Simulation summary

adsorbed CH2CHCHCH on Ru(10-15)
functional: rev-vdW-DF2
closest C(ads)–Ru(surf) contact: 2.08 Å
closest H(ads)–Ru(surf) contact: 1.81 Å
maximum C-H bond length within the adsorbate: 1.22 Å
longest C–C bond in the adsorbed species: 1.48 Å